With AM05, we obtain for SrLa2 (I4/mmm) an elastic constant C13 of 17.79 GPa, an elastic constant C33 of 39.08 GPa, an elastic constant C44 of 18.11 GPa, a ν_VRH of 0.267, a longitudinal wave speed cL in a polycrystal of 2.776 km/s and an isotropic aggregate VS of 1.565 km/s. Calculations on neutral hydrogen at an interstitial site in Sr2Ir3CuGa4 (P-4m2) (30-atom host supercell, chemical potentials taken from the elemental phases) with LDA (remark: doubtful: it includes the strain energy of another functional's geometry) yield an E_form of -0.38 eV.